{"compound": "layered hexagonal GaN alloyed with Li and P (12.5% and 12.5% of the cation sublattice, respectively), flat layers imposed", "system": "σ = 0, single SQS configuration, Ga₃₆Li₆P₆N₄₈", "method": "LDA", "remark": "not checked against measurements", "a-axis length [angstrom]": 3.252, "unit-cell parameter c [angstrom]": 4.560}
{"compound": "zinc-blende-type ZnO alloyed with In, with cation-site fractions of 8.33% In and 4.17% compensating vacancies", "system": "σ = 0, single SQS configuration, Zn₄₂In₄O₄₈", "method": "r2SCAN+rVV10", "remark": "not checked against measurements", "a-axis length [angstrom]": 4.554}
{"compound": "polar o-HfO₂ co-doped on the cation sublattice with Mg (6.25%) and Mo (6.25%)", "system": "σ = 0, single SQS configuration, Hf₂₈Mg₂Mo₂O₆₄", "method": "HSE", "remark": "not checked against measurements", "a-axis length [angstrom]": 5.252, "b-axis lattice constant [angstrom]": 5.011, "unit-cell parameter c [angstrom]": 5.051}
{"compound": "rutile-phase TiO₂ doped substitutionally with 2 In in place of Ti and interstitially with 2 H per 8 formula units", "system": "minimum-energy configuration among those sampled, fully optimized, Pm symmetry, axes as in undistorted rutile, ordered a ≤ b", "method": "LDA", "remark": "not checked against measurements", "unit-cell dimension a [angstrom]": 4.494, "b-axis length [angstrom]": 4.798, "c-axis length [angstrom]": 3.022, "cell volume divided by the number of formula units [Å³]": 32.55, "maximum lattice angle deviation from 90° [degrees]": 2.6}
{"compound": "Al-doped BaZrO₃ perovskite with 1 Al on Zr sites and 1 interstitial hydrogen per 8 f.u.", "system": "unstressed, most stable arrangement identified, Pm space group, pseudo-cubic notation with a ≤ b ≤ c", "method": "r2SCAN+rVV10", "remark": "not checked against measurements; its symmetry isn't settled", "unit-cell dimension a [angstrom]": 4.156, "b-axis length [angstrom]": 4.170, "c-axis length [angstrom]": 4.179, "cell volume divided by the number of formula units [Å³]": 72.44, "mean octahedron–anion–octahedron bond angle [degrees]": 176.3, "maximum lattice angle deviation from 90° [degrees]": 0.5}
{"compound": "cubic zinc-blende BeO with 8.33% of the cations substituted by Mg", "system": "σ = 0, single SQS configuration, Be₄₄Mg₄O₄₈", "method": "LDA", "remark": "not checked against measurements", "a-axis length [angstrom]": 3.825}
{"compound": "layered hexagonal (held flat) GaN with In on 16.7% of the cation sites", "system": "clamped to the wurtzite phase's (0001) plane at +2% biaxial strain, one quasi-random Ga40In8N48 cell", "method": "r2SCAN+rVV10", "remark": "not checked against measurements", "a-axis length [angstrom]": 3.301, "unit-cell parameter c [angstrom]": 4.952}
{"compound": "a (100) superlattice of anatase TiO2 and SnO2", "system": "2 and 2 cation planes in turn, stress-free, space group Pmna, the ideal anatase cell's axes", "method": "r2SCAN+rVV10", "remark": "not checked against measurements", "unit-cell dimension a [angstrom]": 3.850, "b-axis length [angstrom]": 3.915, "c-axis length [angstrom]": 9.933, "cell volume divided by the number of formula units [Å³]": 37.42}
{"compound": "Sr-doped rocksalt Zn₀.₆₇Mg₀.₃₃O with 16.7% of the cation sites substituted", "system": "σ = 0, single SQS configuration, Zn₂₄Mg₁₆Sr₈O₄₈", "method": "r2SCAN+rVV10", "remark": "not checked against measurements", "a-axis length [angstrom]": 4.439}
{"compound": "polar o-Hf₀.₅Zr₀.₅O₂ co-doped on the cation sublattice with La (6.25%) and W (3.12%)", "system": "σ = 0, single SQS configuration, Zr₁₅Hf₁₄La₂WO₆₄", "method": "LDA", "remark": "not checked against measurements", "a-axis length [angstrom]": 5.223, "b-axis lattice constant [angstrom]": 5.039, "unit-cell parameter c [angstrom]": 5.053}
{"compound": "(Ga, F) co-substituted perovskite BaZrO₃ (1 Ga on Zr sites and 1 F on O sites per 8 formula units)", "system": "most stable configuration found, fully relaxed, P1 symmetry, pseudocubic a ≤ b ≤ c", "method": "LDA", "remark": "not checked against measurements; its symmetry isn't settled", "unit-cell dimension a [angstrom]": 4.106, "b-axis length [angstrom]": 4.107, "c-axis length [angstrom]": 4.162, "cell volume divided by the number of formula units [Å³]": 70.18, "mean octahedron–anion–octahedron bond angle [degrees]": 172.4}
{"compound": "wurtzite BeO with Zn on 25% of the cation sites", "system": "stress-free, one quasi-random Be36Zn12O48 cell", "method": "GGA-PBEsol", "remark": "not checked against measurements", "a-axis length [angstrom]": 2.828, "unit-cell parameter c [angstrom]": 4.583}
{"compound": "layered hexagonal (held flat) ZnO with Be on 8.33% of the cation sites", "system": "clamped to the wurtzite phase's (0001) plane at +1% biaxial strain, one quasi-random Zn44Be4O48 cell", "method": "LDA", "remark": "not checked against measurements", "a-axis length [angstrom]": 3.173, "unit-cell parameter c [angstrom]": 4.795}
{"compound": "layered hexagonal AlN alloyed with Mg and Ge (12.5% and 12.5% of the cation sublattice, respectively), flat layers imposed", "system": "σ = 0, single SQS configuration, Al₃₆Mg₆Ge₆N₄₈", "method": "LDA", "remark": "not checked against measurements", "a-axis length [angstrom]": 3.307, "unit-cell parameter c [angstrom]": 4.171}
{"compound": "layered hexagonal (held flat) AlN with Zn on 25% of the cation sites and Sn on 25% of the cation sites", "system": "stress-free, one quasi-random Al24Zn12Sn12N48 cell", "method": "LDA", "remark": "not checked against measurements", "a-axis length [angstrom]": 3.389, "unit-cell parameter c [angstrom]": 4.487}
{"compound": "rutile-phase TiO₂ doped substitutionally with 1 Zn in place of Ti and interstitially with 2 H per 16 formula units", "system": "lowest-energy configuration in the search, zero-stress geometry, symmetry P1, a ≤ b along the parent rutile axes", "method": "GGA-PBEsol", "remark": "not checked against measurements; the rutile cell can't hold a distortion that may lower it", "unit-cell dimension a [angstrom]": 4.552, "b-axis length [angstrom]": 4.684, "c-axis length [angstrom]": 2.947, "cell volume divided by the number of formula units [Å³]": 31.42, "maximum lattice angle deviation from 90° [degrees]": 0.6}